DFT results

strontium lanthanum silver arsenide SrLaAg2As2 in P-3m1
functional: PET-MAD-S 1.6 (machine-learned potential)
Voigt–Reuss–Hill shear modulus: 30.02 GPa
Young's modulus (Voigt–Reuss–Hill average): 76.83 GPa
elastic stiffness c11: 111.2 GPa
elastic stiffness c12: 48.54 GPa
elastic stiffness c13: 35.89 GPa
elastic stiffness c33: 74.75 GPa

GaAl3N4 in P-4m2, +1% biaxial strain in the (100) plane
functional: PBEsol
V/N: 10.9 Å³/atom